1. As4Sb4TeSe5 (space group P2/m): rVV10 energy of formation -0.1 eV per atom
2. orthorhombic Pd5Au2Ag (space group Pbam, No. 55), silver-site cadmium, 1 in 4: optB88-vdW density of states within about 0.4 eV of the Fermi level 1.053 states/eV per atom
3. monoclinic In4P2AsSb (space group Cm, No. 8), phosphorus-site germanium (site 3 of 4), 1 in 8: hybrid DFT (HSE06) substitution energy 1.5 eV
4. monoclinic Y6Pd3In22Sn2 (space group P2, No. 3), far pair: DFT (r2SCAN) shortest distance between the two Sn atoms 5.568 Å
5. orthorhombic CoNiAs (space group Pnma, No. 62): DFT-PBEsol bulk modulus 202 GPa
6. tetragonal Ca4In2O (space group I4_1/amd, No. 141), calcium-site strontium (13-fold site), 1 in 16: optB88-vdW density of states within about 0.4 eV of the Fermi level 0.334 states/eV per atom
7. orthorhombic bismuth cobaltite (space group Pnma, No. 62), (001) surface, 10.6 Å film: r2SCAN+rVV10 (remark: doubtful: the cell isn't fully relaxed) surface energy 1.3 J/m²
8. trigonal BaZnS2O8 (space group P-3, No. 147), neutral vacant oxygen site (4-fold site), 36-atom cell: hybrid DFT (HSE06) mean outward shift of the defect site's first shell of neighbours -0.200 Å, largest shift of a host atom 0.200 Å
9. hexagonal Ta2BP (space group P6_3/mmc, No. 194), (11-20) surface, 6.6 Å film: vdW-DF2 work function 4.5 eV
10. trigonal YTlGeBr6 (space group P312, No. 149), (11-20) surface, 7.2 Å film: DFT-PBEsol electron affinity 3.3 eV
11. orthorhombic molybdenum monoboride, (100) surface, 4.7 Å film: DFT (r2SCAN) surface energy 3.9 J/m²
12. monoclinic SbS2 (space group C2/m, No. 12), 2D sheet, 2 layers: HSE06+D3 cleavage energy 0.3 J/m²
13. tetragonal Ni5Ga2Si (space group I4/mmm, No. 139), (100) surface, 5.4 Å film: DFT (r2SCAN) work function 4.8 eV
14. orthorhombic CoFe3Ni8 (space group Fmmm, No. 69): DFT (r2SCAN) lattice constant a 4.951 Å, lattice constant b 7.074 Å, lattice constant c 14.89 Å, density 8.867 g/cm³, mean distance to the nearest neighbour 2.476 Å, mean distance from Co to its 12 nearest neighbours 2.487 Å
15. rhombohedral In3GaP4 (space group R3m, No. 160), phosphorus-site selenium (site 4 of 8), 1 in 24: SG4 (remark: doubtful: it includes the strain energy of another functional's geometry) substitution energy 0.2 eV
16. AgVF6 (space group C2/m), (100) surface, 11.8 Å film: MS1 calculated band gap 1.1 eV